{"compound": "TiV2Ru", "space_group": "F-43m", "method": "GGA-PBEsol", "calculated electronic band gap [eV]": 0.0}